Simulation summary

[r2SCAN] rhombohedral AlZnAu6Ba2 in R-3m, no. 166 (remark: metallic, and in good metals electrons carry most of the heat): bulk over shear modulus = 3.83, longitudinal sound speed = 2.96 km/s, transverse sound speed = 1.30 km/s, mean sound speed = 1.47 km/s, Debye temperature = 151 K, minimum lattice thermal conductivity = 0.37 W/(m K)
[r2SCAN] tetragonal ZnAu2MgLa in I-4m2, no. 119 (remark: metallic, and in good metals electrons carry most of the heat): bulk over shear modulus = 3.85, longitudinal sound speed = 3.41 km/s, transverse sound speed = 1.50 km/s, mean sound speed = 1.69 km/s, Debye temperature = 180 K, minimum lattice thermal conductivity = 0.46 W/(m K)